DFT results

gas-phase reaction In(iPr-fmd)3 + H2O → In(OH)(iPr-fmd)2 + HiPr-fmd, iPr-fmd: N,N'-diisopropylformamidinato by ωB97M(2)//PBE0-D3(BJ) (remark: not checked against measurements) => reaction enthalpy change, ΔH_rxn (298 K) 55.4 kJ mol⁻¹
SiF2I on the silicon-terminated PtSi(011) surface, Miller index referred to axes b < a < c by rev-vdW-DF2 => shortest adsorbate-surface Si-Si bond length 2.34 Å, intramolecular F–Si bond length of the adsorbed species 1.60 Å, intramolecular Si–I bond length of the adsorbed species 2.47 Å
a shorted capacitor of wurtzite Al0.67Sc0.33N (0001) between N-ended TaN(111) electrodes, 8 cation planes thick, ordered alloy with zigzag chains of the rarer cation, rock-salt TaN strained to fit the film, abrupt single-domain model by r²SCAN+rVV10 (remark: not checked against measurements; the electrode is strained by up to 5.4%; an electrode reconstructed) => out-of-plane polarization at the film center normalized to the bulk value 101 %
adsorbed NH2 on a molybdenum (110) surface already covered with 1.7 ethylbenzene molecules per square nanometer, 1.75 nm² cell, PhEt: ethylbenzene by rev-vdW-DF2 (remark: this method missed its lab check on clean surfaces; the search may have missed a lower arrangement of the layer) => formation energy with NH3(g) and H2(g) as reference states -1.11 eV
InGaZnO4 (amorphous, quench rate = 3 K/ps), O atom (bonded to 3 Ga at 1.80 to 1.97 Å), undefected host, quenched structure no. 1 by r²SCAN (remark: such values missed their lab check; a learned potential made the glass) => C_Q(¹⁷O) 4.88 MHz, electric field gradient asymmetry parameter 0.53
monoclinic ZrO2 (P21/c), La on Zr's site, charge +1, spin 1, about C1 symmetry, nucleus: O with 1 O at 2.11 Å and 4 Zr at 2.22 to 2.45 Å, 2.11 Å from the atom with the most spin by HSE (remark: a lower, rearranged state exists) => ¹⁷O A-tensor eigenvalue of smallest magnitude -0.12 MHz, ¹⁷O A-tensor eigenvalue of intermediate magnitude 0.29 MHz, ¹⁷O principal hyperfine coupling constant (largest in magnitude) -109 MHz, core contribution to the ¹⁷O Fermi contact term 31.3 MHz
diamond cubic Si (Fd-3m, #227), (C(Si) + H(i)) complex, ground-state structure at each charge state q by DD-r²SCAN => lowest eigenvalue of the elastic dipole tensor in charge state 0 (positive for lattice expansion) -11.6 eV, intermediate principal elastic dipole component, charge 0 (sign convention: positive = expansive) -11.6 eV, highest principal component of the elastic dipole tensor, P_max (charge state 0, positive for expansion of the host) 4.3 eV
aqueous complexation reaction [TiCl3(H2O)3]⁺ + Cl⁻ = [TiCl4(H2O)2]⁰ + H2O by PBE0-D3(BJ)/SMD//B3LYP-D4 with 12 explicit outer waters (remark: the same calculation in ωB97M-V/SMD missed its lab check; the method's mean absolute error on like measurements is 2.2 log units) => lg K for complex formation at 25 °C -1.1
ZrOsGe (P-62m, #189), relaxed using the r2SCAN functional by LAK => a-axis ρ₀λ figure of merit in the constant-mean-free-path approximation 34.6 ×10⁻¹⁶ Ω m², product of bulk resistivity and electron mean free path for current along c, with constant mean free path 7.63 ×10⁻¹⁶ Ω m², ratio λ/⟨σ⟩ of mean free path to direction-averaged conductivity (constant λ) 15.9 ×10⁻¹⁶ Ω m²
unsupported (11-20) slab of corundum-type α-Al2O3 (space group R-3c) containing 6 cation layers, HF adsorbed on both surfaces at 4 per 36 Å² each, indexed to lattice parameters 4.8, 4.8 and 13.0 Å by PBEsol on r²SCAN+rVV10 geometries (remark: not checked against measurements; some molecules are loosely bound and turn easily; sensitive to the arrangement of H) => absolute value of the vacuum-level discontinuity across the film 0.01 eV
3-layer stack of H-MoTe2 in AbA BcB CaC stacking, site order bottom to top, uppercase = anion, symmetric double-gate doping, T_el = 300 K, fixed ions by rev-vdW-DF2 with spin-orbit coupling (remark: not checked against measurements) => fraction of the added charge held by layer 1 from the bottom with the stack doped to 1×10¹³ electrons per cm² 0.41, fraction of the added charge held by layer 2 from the bottom with the stack doped to 1×10¹³ electrons per cm² 0.43, fraction of the added charge held by layer 3 from the bottom with the stack doped to 1×10¹³ electrons per cm² 0.17, fraction of the added charge held by layer 1 from the bottom with the stack doped to 3×10¹³ electrons per cm² 0.40, fraction of the added charge held by layer 2 from the bottom with the stack doped to 3×10¹³ electrons per cm² 0.40, fraction of the added charge held by layer 3 from the bottom with the stack doped to 3×10¹³ electrons per cm² 0.20
D024 TiPd3 (P63/mmc, #194), relaxed using the r2SCAN functional by GGA-PBEsol => mean Fermi velocity v_F 3.93 ×10⁵ m/s
one In atom on free-standing monolayer h-BN with a 21.8° tilt boundary of pentagons and heptagons, with B-B bonds by r²SCAN+rVV10 (remark: not checked against measurements) => through-layer migration barrier for an atom landing on the upper face, relative to its landing site 6.92 eV, E_b(bottom→top) through the sheet, referenced to the landing site 6.81 eV
BCl3 adsorbed on bare NiSi(010), in the setting Pnma, whose b is the shortest axis, coverage 0.89 per nm², reacted: split into BCl2 (on Ni and Si) and Cl (on Si), 1 B-Cl bond opened by rev-vdW-DF2 (remark: not checked against measurements; the thin slab distorts; the surface is metastable, as it has a lower form; other products may be lower) => reactive chemisorption energy, gas-phase reference (negative = exothermic) -1.77 eV
F at the (11-22)[1-100] symmetric tilt grain boundary in hcp Ru, one solute atom per 0.95 nm² by r²SCAN (remark: only its sign was checked against measurements; the host has moments that may be an artifact) => Rice-Wang change in work of separation per solute atom, solute left in its as-cleaved position (negative if embrittling) -3.86 eV, change in work of separation per unit area (solute left in its as-cleaved position) -0.65 J/m^2
the reaction CH3CHC* → CH3CC* + H* on Al/Co-terminated CoAl(110) by optB88-vdW//rev-vdW-DF2 (remark: not checked against measurements) => ΔE_rxn (species adsorbed separately) -0.13 eV
dried amorphous SiO2, with strained, exposed Si and 1.4 free OH per nm², C atom (in C3H8N; bonded to 3 H and N; one of 2 alike) of reacted Hf(NEtMe)4 (split into C6H16HfN2 (on O and Si) and 2 × C3H8N (on Si)), coverage 0.69 per nm² by r²SCAN on r²SCAN+rVV10 geometries (remark: one small patch, and a learned potential made the glass; the surface is metastable, as it has a lower form; other products may be lower) => Bader charge on C in the ground state 0.33 e, q_Bader(C) with the core hole (hole charge included) -0.73 e, change in adsorbate Bader electron population from the ground state to the core-hole state (overestimates electron transfer) 0.08
(Sc + Sb)-doped rutile TiO2 (8-f.u. cell, Ti sites substituted with 1 Sc and 1 Sb), lowest-energy arrangement identified, zero stress, space group C2/m by HSE06 on r²SCAN+rVV10 geometries (remark: not checked against measurements) => computed energy gap 3.63 eV
ring-closed CH(SiH)CHCHCHCH adsorbed on the silicon-terminated (10-12) face of TaSi2 by rev-vdW-DF2 => shortest adsorbate-surface Si-Si bond length 2.45 Å, shortest adsorbate-to-substrate Si–Ta bond distance 2.60 Å, shortest adsorbate-to-substrate H–Ta bond distance 1.88 Å, shortest adsorbate-to-substrate C–Si bond distance 2.04 Å, intramolecular Si–H bond length of the adsorbed species 1.79 Å, intramolecular Si–C bond length of the adsorbed species 1.93 Å
bare TiN(100), C atom (bonded to O and Co) of intact adsorbed CoCp(CO)2, coverage 0.86 per nm² by r²SCAN+rVV10 (remark: partly dissociated, with a bond stretched by over 18%) => bonded C–O distance 1.16 Å, bonded C–Co distance 1.73 Å, height z (z = 0 at the top heavy atom of the adsorbate-free surface) 2.5 Å
C2H6/TiSi2(021) adsorption system (C49 phase, Si outermost layer, axes ordered a < c < b) by rev-vdW-DF2 => zero-point energy change on adsorption (ΔZPE) 0.01 eV, sum of net atomic Bader charges over the adsorbate -0.03 e, work function shift on adsorption at 1 adsorbate per 1.36 nm² -0.06 eV, highest harmonic vibrational frequency of the adsorbate 3008 cm⁻¹
bare copper(111), reaction [C2H5O]* + Hf(NMe2)4 → NMe2* + [C2H5O]Hf(NMe2)3 (Hf(NMe2)4 = tetrakis(dimethylamido)hafnium) at a full inhibitor layer of ethanol (bound by EtOH → C2H5O* + ½ H2; 4.7 per nm²), surface cell area 1.48 nm², p = 10 Pa by transition-state theory on r²SCAN+rVV10 (remark: not checked against measurements; from a constrained structure, not a true saddle; with estimated vibrations) => E_a(from adsorbed state, 250 °C) in the Arrhenius rate law 0.55 eV, log10 of the frequency factor for reaction of the adsorbed molecule in s⁻¹ at 250 °C 9.9, log10 k_fwd (k_fwd in s⁻¹, adsorbed reactant) at 250 °C 4.6, decadic logarithm of the reaction probability per incident molecule at 250 °C -9.4
amorphous phase of In-Ga-Zn-O with 4:2:3 cation stoichiometry, Zn atom (bonded to 5 O; to 4 O without the defect; 3.55 Å from the defect) at an O vacancy (charge +2; the missing O was bonded to 2 In, 1 Ga and 1 Zn; nearest metals Zn at 1.8 Å, Ga at 2.5 Å, In at 2.6 Å, In at 2.7 Å and Zn at 3.5 Å) by LAK on r²SCAN geometries (remark: such values missed their lab check; a learned potential made the glass; the structure isn't a minimum in HSE06; the sign means little, as η is near 1) => ⁶⁷Zn C_Q -18.3 MHz
CH4/(2×1)-O/W(110) with half a monolayer of threefold-site O, 0.88 intact molecules per nm² by rev-vdW-DF2 (remark: not checked against measurements) => E_slab+ads − E_slab − E_ads,free -0.15 eV
LaGeI (P-3m1, #164), relaxed using the r2SCAN functional by HSE (remark: without dispersion, so weakly bound layers or chains may lie too far apart) => mean Fermi velocity v_F 6.74 ×10⁵ m/s
NaTl (P63/mmc, #194), relaxed using the r2SCAN functional by LAK => mean Fermi velocity v_F 5.63 ×10⁵ m/s
the gas-phase reaction Bi(OMe)3 → BiH(OMe)2 + HCHO by ωB97M(2)//PBE0-D3(BJ) (remark: not checked against measurements) => ΔH‡ (298 K), one step 177.4 kJ mol⁻¹
amorphous phase of In-Ga-Zn-O with 3:1:2 cation stoichiometry, O atom (neighbours Ga at 1.89 Å (which has 4 O), Zn at 1.95 Å (4 O), Ga at 1.95 Å (5 O); 2.87 Å from the defect) at an O vacancy (charge +2; the missing O was bonded to 1 In, 1 Ga and 2 Zn; nearest metals Zn at 2.6 Å, Zn at 2.9 Å, Ga at 3.1 Å, In at 3.1 Å and In at 3.4 Å) by r²SCAN ΔSCF (remark: not checked against measurements; a learned potential made the glass; includes a lasting rearrangement of the glass; without the cell's charged background, about 0.2 eV higher per unit of positive charge) => O 1s chemical shift in binding energy, referenced to the average of all O sites in the defect-free film 0.07 eV
gas-phase dissociative ionization e⁻ + InMe(OEt) → In(OEt) + CH3⁺ + 2 e⁻ by ωB97M-V//ωB97X-D3(BJ) (remark: not checked against measurements) => thermodynamic threshold energy at 0 K 10.40 eV
bare cubic TaN(100), distorted, Si atom (in C3H9Si; bonded to 3 C, and to N of the surface) of reacted SiMe3(NMe2) (split into C3H9Si (on N) and C2H6N (on Ta)), coverage 0.65 per nm² by r²SCAN on r²SCAN+rVV10 geometries (remark: the thin slab distorts; the surface is metastable, as it has a lower form; other products may be lower) => Bader charge on Si in the ground state 2.83 e, q_Bader(Si) with the core hole (hole charge included) 2.06 e, change in adsorbate Bader electron population from the ground state to the core-hole state (overestimates electron transfer) 0.64
gaseous OCH3, name: methoxy radical by ωB97M-V without VV10//ωB97X-D3(BJ) (remark: not checked against measurements) => electronic contribution to the mean static polarizability 3.03 Å3
Nd-doped monoclinic ZrO2 (P21/c) with Nd on 18.8% of cation sites and charge-compensating vacancies on 4.69% of O sites, fully relaxed, single Zr26Nd6O61 SQS by r²SCAN+rVV10 => average effective coordination number of Nd 6.6, average length of bonds to Nd 2.364 Å, average effective coordination number of Zr 6.3, average length of bonds to Zr 2.134 Å, average effective coordination number of O 3.2, average length of bonds to O 2.156 Å